When SrNiSeO<sub>6</sub> (P312) (at 6 GPa) is calculated with LDA (remark: without LO-TO splitting), the ω<sub>max</sub>(Γ) is 745 cm⁻¹.
We ran HSE12s on Z-phase TaCrN (remark: without LO-TO splitting) and found that its ω<sub>max</sub>(Γ) is 624 cm⁻¹.
When GeSi7 (Pmm2) is calculated with PET-OMAD-S (machine-learned potential), the B<sub>0</sub> is 85 GPa.
When In3IrAu2 (P4/mmm) (on the lattice of Mg3IrAu2) is calculated with MACE-MPA-0 (machine-learned potential) (remark: without LO-TO splitting), the ω<sub>max</sub>(Γ) is 202 cm⁻¹.
When Ge<sub>2</sub>In<sub>2</sub>STe<sub>4</sub> (P-3m1) is calculated with HSE06 (remark: doubtful), the calculated E<sub>g</sub> (direct) is 0.722 eV.
We ran GGA-PBEsol on GaB<sub>2</sub>N<sub>2</sub>P (I-4m2) (remark: doubtful) and found that its average ε<sub>∞</sub> is 7.709 and its static refractive index n(0) averaged over directions is 2.776.
When Ti8LiPtCu2 (C2/m) is calculated with r²SCAN+SOC, the E<sub>form</sub> is -0.20 eV/atom.
We ran BLYP on CaHgF4 (P4/mmm) (remark: without LO-TO splitting) and found that its ω<sub>max</sub>(Γ) is 382 cm⁻¹.
When YLu3Sb2Te2 (Cm) is calculated with SevenNet-0 (machine-learned potential), the cell volume per atom is 28.4 Å^3/atom.
When MgZn<sub>3</sub>Hg<sub>2</sub>S<sub>5</sub>Se (Cm) is calculated with LDA, the cell volume per atom is 21.6 Å^3/atom.
When VOs (Pm-3m) is calculated with BLYP, the cell volume per atom is 14.4 Å^3/atom.
We ran SCAN on KAu (Cmcm) and found that its calculated E<sub>g</sub> (direct) is 0.456 eV.
We ran HSE06 on FeIr<sub>7</sub> (Fm-3m) (remark: not the ground state) and found that its cell volume per atom is 13.9 Å^3/atom.
We ran MS-B86bl on RbBiO<sub>2</sub> (C2/c) and found that its calculated E<sub>g</sub> (direct) is 2.171 eV.
We ran TPSSh on ordered Hf<sub>0.5</sub>Zr<sub>0.5</sub>Cl<sub>2</sub> (Pm) (remark: doubtful: it includes the strain energy of another functional's geometry) and found that its mixing energy relative to ZrCl<sub>2</sub> and HfCl<sub>2</sub> in the R3m structure is -0.028 meV per atom.
When NbTiMo2 (Imm2) (on the lattice of NbWMo2) is calculated with WC, the electronic density of states near the Fermi level (within about 0.2 eV) is 0.916 states/eV per atom and the mean Fermi velocity ⟨v<sub>F</sub>⟩ is 4.091 10⁵ m/s.
We ran r²SCAN+rVV10 on BaSrTa2O6 (P4/mmm) and found that its E<sub>form</sub> is -3.20 eV/atom.
We ran GGA-PBEsol on InGa4AlP6 (P3m1) and found that its transverse acoustic velocity v<sub>T</sub> in polycrystalline form is 3.391 km/s and its Debye temperature from elastic constants is 406.8 K.
When FePt<sub>2</sub>Ni (P4/mmm) is calculated with r²SCAN, the cell volume per atom is 13.5 Å^3/atom.
We ran HISS on YInSe<sub>2</sub> (R3m) and found that its calculated E<sub>g</sub> (direct) is 2.616 eV.
When Co<sub>4</sub>FeNi<sub>3</sub> (Im-3m) is calculated with MEAM (force field), the lowest q = 0 optical phonon frequency ν<sub>opt</sub> (minus sign if imaginary) is -105.1 cm⁻¹.
When TiNbMoCu (F-43m) (-0.5% biaxial strain in the (001) plane) is calculated with PET-MAD-S 1.6 (machine-learned potential) (remark: without LO-TO splitting), the ω<sub>max</sub>(Γ) is 238 cm⁻¹.
We ran SCAN on MgNiCuZn (F-43m) (at 7.5 GPa) and found that its electronic density of states near the Fermi level (within about 0.2 eV) is 0.390 states/eV per atom and its mean Fermi velocity ⟨v<sub>F</sub>⟩ is 8.168 10⁵ m/s.
We ran HSE06 on ordered AlP<sub>0.5</sub>Sb<sub>0.5</sub> (C2/m) (on the lattice of Ga2PSb) and found that its lowest q = 0 optical phonon frequency ν<sub>opt</sub> (minus sign if imaginary) is 85.58 cm⁻¹.
We ran HSE06 on hexagonal La<sub>2</sub>O<sub>3</sub> (P-3m1) (+0.75% uniaxial strain along [1-100]) and found that its calculated energy gap is 5.25 eV. When unstrained La2O3 (P-3m1) is measured, the band gap is 5.4 eV.
When L12 FePd<sub>3</sub> (at 2.5 GPa) is calculated with PBEsol+DMFT, the maximum dynamically screened moment of a d shell in the paramagnetic state is 2.999 μB and the largest instantaneous d-shell magnetic moment is 3.106 μB.
We ran MACE-MPA-0 (machine-learned potential) on ordered Sc<sub>0.4</sub>Ga<sub>0.4</sub>Al<sub>0.2</sub>N (R3m) (remark: without LO-TO splitting) and found that its ω<sub>max</sub>(Γ) is 642 cm⁻¹.
When SrAl<sub>2</sub> (Imma) is calculated with PBEsol+SOC, the electronic density of states near the Fermi level (within about 0.4 eV) is 0.367 states/eV per atom.
We ran GGA-PBEsol on Pb<sub>7</sub>Se<sub>2</sub>Te<sub>5</sub> (C2/m) and found that its G<sub>VRH</sub> is 27.39 GPa, its Young's modulus E in the Hill approximation is 68.69 GPa, its VRH Poisson's ratio is 0.254, its v<sub>L</sub> (polycrystal) is 3.155 km/s and its transverse acoustic velocity v<sub>T</sub> in polycrystalline form is 1.812 km/s.
We ran GGA-PBEsol on HfTiGe2O8 (Cmmm) and found that its lowest q = 0 optical phonon frequency ν<sub>opt</sub> (minus sign if imaginary) is 97.03 cm⁻¹.
When TaNb<sub>2</sub>Mo<sub>5</sub> (I4/mmm) (-1% biaxial strain in the (001) plane) is calculated with r²SCAN, the a-axis lattice constant is 4.482 Å, the c-axis lattice parameter is 12.90 Å, the density ρ is 10.85 g/cm3, the mean nearest-neighbour distance is 2.754 Å, the shortest Ta–neighbor distance in the first coordination shell is 2.751 Å and the d<sub>max</sub> from Ta to its first coordination shell is 2.751 Å.
When PdPbF<sub>6</sub> (R-3m) is calculated with SevenNet-l3i5 (machine-learned potential), the cell volume per atom is 14.0 Å^3/atom.